Calculated properties

crystal; space group; case; theory; remark; result
AlNi; #12; biaxially strained by -1.5% in the (001) plane; DFT-r2SCAN; -; "density of states within about 0.2 eV of the Fermi level 0.359 states/eV per atom; energy relative to the unstrained cell 5.932 meV/atom; mean in-plane stress, positive in tension -4.927 GPa"
Co5PtTaTi; #25; -; optB86b-vdW; -; density of states within about 0.2 eV of the Fermi level 0.929 states/eV per atom
MoS3SeTi; #160; -; GFN1-xTB (tight binding); doubtful: it relaxed to a cell whose proportions differ from the given one's by over 8%; "density of states within about 0.2 eV of the Fermi level 0.633 states/eV per atom; shear modulus (Hill average) 15.98 GPa; Young's modulus (Hill average) 43.61 GPa; elastic constant C11 135.0 GPa; elastic constant C12 45.69 GPa; elastic constant C13 16.59 GPa"
Pd6Te; #166; -; SCAN; -; density of states within about 0.2 eV of the Fermi level 0.649 states/eV per atom
CNTiZr; #160; -; SCAN; -; "density of states within about 0.2 eV of the Fermi level 0.292 states/eV per atom; mean Fermi velocity 6.796 10⁵ m/s"
Cu3NiRu; #44; -; DFT-r2SCAN; -; density of states within about 0.2 eV of the Fermi level 0.858 states/eV per atom
TiRh4Zn2Ge; P4/mmm; +2% biaxial strain in the (001) plane; DFT-PBEsol; -; "density of states within about 0.2 eV of the Fermi level 0.335 states/eV per atom; mean in-plane stress, positive in tension 3.900 GPa"
CoCuNb4W2; #166; -; r2SCAN+rVV10; -; "density of states within about 0.2 eV of the Fermi level 0.680 states/eV per atom; spin polarisation near the Fermi level 25.58 %; largest spin moment on one atom 1.627 μB"
Si2Sr3Zn4; #12; biaxially strained by +2.25% in the (001) plane; DFT (LDA); -; "density of states within about 0.2 eV of the Fermi level 0.415 states/eV per atom; energy relative to the unstrained cell 8.595 meV/atom; mean in-plane stress, positive in tension 2.576 GPa"
S2Se2VZr; #187; in the unit cell of MoVS2Se2; rMS-RPBEl; -; "density of states within about 0.2 eV of the Fermi level 0.464 states/eV per atom; spin polarisation near the Fermi level -21.49 %; largest spin moment on one atom 0.970 μB"
PtRu2Zr3; #123; -; OFR2; doubtful; density of states within about 0.2 eV of the Fermi level 0.642 states/eV per atom
BaCo2Si; Pmmn; -; DFT (LDA); -; "density of states within about 0.2 eV of the Fermi level 1.217 states/eV per atom; spin polarisation near the Fermi level -47.45 %; largest spin moment on one atom 0.989 μB"
Ir2MgSc4; #166; -; DFT-r2SCAN; -; "density of states within about 0.2 eV of the Fermi level 0.827 states/eV per atom; shear modulus (Hill average) 21.72 GPa; Young's modulus (Hill average) 61.02 GPa; elastic constant C11 128.0 GPa; elastic constant C12 91.81 GPa; elastic constant C13 97.42 GPa"
AlInTi2; #123; biaxially strained by -0.8% in the (100) plane; DFT (LDA); -; "density of states within about 0.2 eV of the Fermi level 0.817 states/eV per atom; mean Fermi velocity 3.119 10⁵ m/s; energy relative to the unstrained cell 1.558 meV/atom; mean in-plane stress, positive in tension -1.859 GPa"
Ca2MgRu2; Immm; -; DFT (LDA); -; density of states within about 0.2 eV of the Fermi level 0.356 states/eV per atom
AgAu4PbSn2; #25; -; SG4; -; density of states within about 0.2 eV of the Fermi level 0.332 states/eV per atom
TiSe2; P63mc; at 2 GPa; OFR2; doubtful: the average over energy may be far from the value at the Fermi level itself, and can even change the other way; density of states within about 0.2 eV of the Fermi level 0.307 states/eV per atom
Ir2MoRu4W; #38; -; HSEsol; -; density of states within about 0.2 eV of the Fermi level 0.353 states/eV per atom
MnNi6Zn; #187; -; DFT-r2SCAN; -; "density of states within about 0.2 eV of the Fermi level 0.647 states/eV per atom; spin polarisation near the Fermi level -48.46 %; largest spin moment on one atom 3.651 μB"
F2NbO; #123; -; LAK; -; "density of states within about 0.2 eV of the Fermi level 0.498 states/eV per atom; mean Fermi velocity 4.016 10⁵ m/s"
Al8Pb; #139; in the unit cell of Al8Ge; PBEsol+D3(BJ); -; density of states within about 0.2 eV of the Fermi level 0.398 states/eV per atom
Co5P2Y2; #123; biaxially strained by -3% in the (001) plane; DFT-PBEsol; -; "density of states within about 0.2 eV of the Fermi level 0.649 states/eV per atom; energy relative to the unstrained cell 20.38 meV/atom; mean in-plane stress, positive in tension -8.297 GPa"
Cu4Hf3Zr; #123; -; HLE17; -; "density of states within about 0.2 eV of the Fermi level 0.868 states/eV per atom; spin polarisation near the Fermi level -15.27 %"
hcp Li; P63/mmc; -; r2SCAN-L; -; "density of states within about 0.2 eV of the Fermi level 0.479 states/eV per atom; mean Fermi velocity 7.977 10⁵ m/s; energy relative to the bcc structure -15.54 meV/atom"